DFT results

Calculations on rutile GeO2 in P42/mnm with DFT-PBE yield a hole mass (harmonic mean over directions) of 1.344 m_e.
With DFT-PBEsol, we obtain for TlCuO in P4322 a hole mass (harmonic mean over directions) of 1.667 m_e, an elastic constant C11 of 52.98 GPa, an elastic constant C12 of 49.40 GPa, an elastic constant C13 of 43.57 GPa and an elastic constant C33 of 40.33 GPa.
With DFT-PBEsol, we obtain for SrSnO3 in R-3 (on the lattice of CdSnO3) a hole mass (harmonic mean over directions) of 2.125 m_e.
Calculations on ordered Si0.5Ge2.5N4 in Pm (+3% (001) biaxial strain, out-of-plane dimension fixed) with DFT (r2SCAN) yield a hole mass (harmonic mean over directions) of 1.399 m_e, an energy relative to the unstrained cell of 30.89 meV/atom and a mean in-plane stress, positive in tension of 13.14 GPa.
With WC, we obtain for MgSnZn2O4 in P-42m (P = 12 GPa) (remark: doubtful) a hole mass (harmonic mean over directions) of 1.543 m_e.
With r2SCAN+rVV10, we obtain for Al3B4N7 in Cm (P = 8 GPa) a hole mass (harmonic mean over directions) of 1.056 m_e.
Calculations on ScCu2InO4 in P-3m1 ([1-100] axis strained uniaxially by -2%) with DFT-PBE (remark: doubtful) yield a hole mass (harmonic mean over directions) of 1.393 m_e.
Calculations on ordered BaZr0.5Ti0.5O3 in Pmm2 with DFT-PBE (remark: doubtful) yield a hole mass (harmonic mean over directions) of 1.299 m_e.
Calculations on Rb2Au2Zr2PN3 in Fmm2 with vdW-DF-cx yield a hole mass (harmonic mean over directions) of 0.388 m_e.
With r2SCAN+D3(BJ), we obtain for ordered InTe0.25Se0.25S0.5 in P3m1 a hole mass (harmonic mean over directions) of 0.342 m_e.
With PBE+D3, we obtain for ordered Sr0.5Ca0.5O in P-6m2 ([1-100] axis strained uniaxially by -1%) a hole mass (harmonic mean over directions) of 0.794 m_e, an energy relative to the unstrained cell of 0.665 meV/atom and a uniaxial stress, positive in tension of -1.368 GPa.
Calculations on BaLi2SnSe4 in I-42m with DFT-PBE yield a hole mass (harmonic mean over directions) of 0.757 m_e.